Computed values

We ran TPSS on Mo$_{3}$W$_{2}$Ru [No. 123] and found that its mean atomic volume is 15.4 Å^3/atom.